ωB97M-V//r2SCAN+rVV10 predicts that the reaction MoH(C5H5)2* + H2 → MoH2(C5H5)* + CpH on amorphous HfO2 with 6.7 OH per nm², carrying the product of O-H* + MoCp2H2 → O-MoH(C5H5)2* + H2 (1.19 nm² cell) (remark: not checked against measurements; one patch of a glass that a learned potential made; the reference surface relaxed to a lower form) has a reaction energy with the products still adsorbed, referenced to the separated reactants of 0.62 eV, an E(separated products) − E(separated reactants) of 1.53 eV, an energy of the separated products relative to the separated reactants, with surface annealing of 0.90 eV and a desorption energy of the gaseous by-product of 0.91 eV.

transition-state theory on rev-vdW-DF2//r2SCAN+rVV10 gives the reaction [C4H9S]* + MoO2Br2 → Br* + [C4H9S]MoO2Br* at a full inhibitor layer of butanethiol (bound by BuSH → C4H9S* + ½ H2; 5.6 per nm²), less one molecule per cell, on clean TiN(100) (cell footprint 1.78 nm², gas pressure set to 10 Pa) (remark: not checked against measurements; a higher saddle may lie on the way; from a constrained structure, not a true saddle; in the adsorbed product the ligand only bridges to the surface; its electronic state is in doubt; other bonds change too; the product can fall back, so it assumes a further step that takes 1 s; the reference layer relaxed to a lower form; the top is only an upper limit; the top may be a constrained point on the way into the layer; the top of the way in, as none of the reaction's own was located; with estimated vibrations) a log10(r_net / s⁻¹) per site at 250 °C, competing reactions neglected of -5.5 and a log10(r_net / s⁻¹) per site at 400 °C, competing reactions neglected of -4.7.

transition-state theory on optB88-vdW//r2SCAN+rVV10 gives the reaction MoCl5 → MoCl4* + Cl* (opening one of the surface's Si-O bonds) on alpha-cristobalite SiO2(101) with a surface Cl concentration of 4.9 atoms nm⁻² (cell footprint 1.63 nm², gas pressure set to 10 Pa) (remark: r2SCAN+rVV10 missed its lab check on sticking probabilities; a lower path may exist; with estimated vibrations) a log10(k/s⁻¹) from the adsorbed state at 250 °C of -19.1.

r2SCAN+rVV10 gives the reaction C4H10N* → C4H9N + H* at a full inhibitor layer of butylamine (bound by BuNH2 → C4H10N* + ½ H2; 2.5 per nm²) on bare Ru(0001) (1.57 nm² cell) a C–H separation at the saddle point for the bond that breaks of 1.52 Å, a C–Ru separation at the saddle point for the bond that breaks of 2.15 Å, a N–Ru separation at the saddle point for the bond that breaks of 2.19 Å, a lower bound on the imaginary frequency of the transition state of 937 1/cm and a ΔZPE‡ of -0.19 eV.